Computed values

According to PET-OMat-S+D3(BJ) (machine-learned potential), Sr₃PbS₄ in P4/mmm (on the lattice of Sr3CaS4) has a compression modulus of 61 GPa.

At the PBEsol level, Ag₃TeSe₃Br in R3m shows a compression modulus of 39 GPa.

At the r2SCAN level, SrPbH₆ in R-3 shows a compression modulus of 31 GPa.

According to PBEsol, Hf₅ZrO₃ in R3 has a compression modulus of 187 GPa.

According to MACE-MPA-0 (machine-learned potential), YbMnIn₅ in P4/mmm has a compression modulus of 45 GPa.

At the SevenNet-l3i5 (machine-learned potential) level, SrScNi₂Ga₂ in P-3m1 (on the lattice of SrScPt2Ga2) (remark: doubtful: a control may not isolate what it is meant to, or may not be quite as described) shows a compression modulus of 37 GPa.

According to PBEsol, Cs₂TeCl₄I₂ in I4/m has a compression modulus of 11 GPa.

According to r2SCAN, Ag7Cd in Fm-3m (on the lattice of Ag7In) has a compression modulus of 93 GPa.

At the HSE06 level, Ca₂AuP in R3m shows a compression modulus of 37 GPa.

At the PET-OMat-S (machine-learned potential) level, CuMn₂GeO₆ in R3 shows a compression modulus of 150 GPa.

According to MACE-MPA-0 (machine-learned potential), Pd5Ni7 in Cmmm (on the lattice of Co5Ni7) has a compression modulus of 442 GPa.

According to GAM, HfFeSi in P4/nmm (remark: doubtful: it relaxed to a cell whose proportions differ from the given one's by over 8%) has a compression modulus of 205 GPa.

At the PET-OMat-S (machine-learned potential) level, IrFe₅ in C2/m shows a compression modulus of 119 GPa.

At the PET-OMat-S (machine-learned potential) level, Cr3Al4 in I4/mmm shows a compression modulus of 139 GPa.

At the PET-OMat-S (machine-learned potential) level, ScVNO in P4/mmm shows a compression modulus of 186 GPa.

At the PET-OMat-S (machine-learned potential) level, PdAgZnAl in F-43m (on the lattice of PdAgZnIn) shows a compression modulus of 60 GPa.

At the MACE-MPA-0 (machine-learned potential) level, CoPd₂Zn in P4mm shows a compression modulus of 149 GPa.

According to GFN1-xTB (tight binding), AlB₆As₇ in R3 has a compression modulus of 137 GPa.

According to SevenNet-l3i5 (machine-learned potential), LaAu₂O₄ in I4₁/a has a compression modulus of 128 GPa.

According to r2SCAN, BeHg₂Zn₂Se₅ in R3m has a compression modulus of 59 GPa.

According to PBEsol, Y₂Sn in P4/nmm has a compression modulus of 62 GPa.

At the N12 level, PdPbF₆ in R-3m shows a compression modulus of 60 GPa.

At the CHGNet 0.3.0 (machine-learned potential) level, TiCo₃ in I4/mmm shows a compression modulus of 154 GPa.

At the PET-OMat-S (machine-learned potential) level, V₃Re₂Al in P4/mmm shows a compression modulus of 212 GPa.